Compound & Space group & Case & Method & Remark & Result \\
\hline
amorphous InGaZnO4 slab bearing 6.9 OH per square nanometer of surface & - & band of the bend of OH bonded to two Zn (one mode per cell) at the reacting site before the step O-H* + WF6 → O-WF5* + HF, cell covering 1.2 square nanometres & r2SCAN+rVV10 & such values missed their lab check in r2SCAN+rVV10; one small patch, and a learned potential made the glass & ν̃_harm 766 1/cm; harmonic band position after H → D exchange 567 1/cm \\
HfZrO4 & Pc & La on Hf's site next to N on O's site, polar orthorhombic phase, Hf and Zr in alternate (001) planes, charge +2, at a 4-fold site of O, C1 symmetry, local vibrational mode: the highest of 2 & RPBE at r2SCAN's lattice & its lab check passed, but had no case like this & ν_harm 937 1/cm \\
otherwise H-covered Si(111) & - & band of the antisymmetric Si-H stretch of SiH3 bonded to Si (one mode per cell) at the reacting site after the step Si2H6(g) → Si2H5* + H* (at two neighbouring top atoms (bare Si and bare Si)), 1.2 nm² cell & r2SCAN+rVV10 & the product may have lower forms & ν̃_harm 2224 1/cm; anharmonic wavenumber estimated from a Morse potential 2147 1/cm; harmonic band position after H → D exchange 1607 1/cm \\
zinc-blende InP & F-43m & Cd on In's site next to P on In's site, charge +1, Cs symmetry, local vibrational mode: the highest of 9 found about its light atoms & RPBE at r2SCAN's lattice & further local modes may be missing & harmonic vibrational frequency (64-site supercell, single k-point) 396 1/cm \\
α-cristobalite SiO2(101) with 4.9 single silanols per nm² & - & band of the C-C stretch of CH2 bonded to two C (mixed with the bend of CH bonded to two C and Ir; 2 modes per cell) at the reacting site after the step O-H* + Ir(MeCp)(chd) → O-Ir(chd)* + MeCpH (chd = 1,3-cyclohexadiene), 1.6 nm² cell & rev-vdW-DF2 & such values missed their lab check in r2SCAN+rVV10; the product may have lower forms & harmonic vibrational frequency (intensity-weighted average) 853 1/cm \\
wurtzite BeO & P63mc & vacancy of Be next to interstitial H, charge -1, Cs symmetry, local vibrational mode: the highest of 3, mainly a stretch of O-H & HSE06 at r2SCAN's lattice & - & ν_harm 3308 1/cm \\
NH2/NH-terminated β-Si3N4(0001) (6.0 NH2 nm⁻², 6.0 NH nm⁻²) & - & band of the N-C stretch of CH3 bonded to N (mixed with the C-C stretch of CH3 bonded to C; the 3rd highest in wavenumber of 3 such; 2 modes per cell) at the reacting site after the step N-H* + Hf(NEtMe)4 → N-Hf(NEtMe)3* + HNEtMe, cell covering 1.5 square nanometres & r2SCAN+rVV10 & such values missed their lab check in r2SCAN+rVV10; the product may have lower forms & harmonic vibrational frequency (intensity-weighted average) 1000 1/cm \\
zinc-blende ZnSe & F-43m & interstitial H, charge -1, C2v symmetry, local vibrational mode: the 3rd highest of 3, a bend or wag of H across its bonds to Zn and Zn & HSE06 at r2SCAN's lattice & the structure may be metastable in r2SCAN & harmonic vibrational frequency (64-site supercell, single k-point) 750 1/cm \\
hydroxylated α-Al2O3(0001) surface with 15.3 bridging OH groups per nm² & - & band of the Hf-O stretch of O bonded to C and Hf (mixed with the motion of the slab's own bonds; skeletal bend at Al bonded to six O; 2 modes per cell) at the reacting site after the step O-H* + Hf(OMe)4 → O-Hf(OMe)3* + MeOH, cell covering 1.4 square nanometres & rev-vdW-DF2 & such values missed their lab check in r2SCAN+rVV10; the product may have lower forms; less sure, as it couples to atoms that were held & harmonic vibrational frequency (intensity-weighted average) 426 1/cm \\
CaF2 & Fm-3m & vacancy of Ca next to interstitial H, charge -1, C2v symmetry, local vibrational mode: the 3rd highest of 4, a bend or wag of H across its bonds to F and F & RPBE at r2SCAN's lattice & - & harmonic vibrational frequency (72-site supercell, single k-point) 1187 1/cm \\
A-type La2O3 & - & N on the O site complexed with Si on the La site, charge +2, at a 4-fold site of O, C1 symmetry, local vibrational mode: the 2nd highest of 5, shared by the defect's N and Si & r2SCAN meta-GGA & its lab check passed, but had no case like this & ν_harm 854 1/cm; harmonic LVM frequency ω with ³⁰Si instead of ²⁸Si as the defect Si atom 849 1/cm; harmonic vibrational frequency with the defect's ¹⁴N replaced by ¹⁵N 840 1/cm \\
Ge(100)-2×1 saturated with one OH and one H per dimer (OH groups aligned on one side of the row) & - & band of the Hf-N stretch of N bonded to two C and Hf (mixed with the N-C stretch of CH2 bonded to C and N; the 2nd highest in wavenumber of 3 such; one mode per cell) at the reacting site after the step O-H* + Hf(NEtMe)4 → O-Hf(NEtMe)3* + HNEtMe, cell covering 1.3 square nanometres & GGA-PBEsol & the product may have lower forms & ν̃_harm 502 1/cm \\